DFT results

At the DFT-r2SCAN level, Sn6PbSi3 in Cm (-1.5% uniaxial strain along [100]) shows a longest distance from Pb to its first shell of neighbours of 2.899 Å and a mean transverse strain of 0.319 %.

At the DFT-PBEsol level, Pt10PbSnSi2 in Pmmm shows a longest distance from Pb to its first shell of neighbours of 2.917 Å.

According to DFT-r2SCAN, orthorhombic CsPbBr3 in Pnma has a longest distance from Pb to its first shell of neighbours of 3.238 Å.

According to DFT-PBEsol, BaPb2As2O8 in No. 1 ((010) in-plane biaxial strain of +1%) has a longest distance from Pb to its first shell of neighbours of 2.993 Å and a strain normal to the (010) plane of -1.132 %.